Calculations on tetragonal LaSr2Ca3 [P4/mmm] with PBEsol+D3(BJ) yield a formation energy of 0.07 eV/atom. With PBEsol, we obtain for monoclinic K3HfZr2Te6 [Cm] (remark: doubtful: it relaxed to a cell whose proportions differ from the given one's by over 8%) a formation energy of -0.95 eV/atom.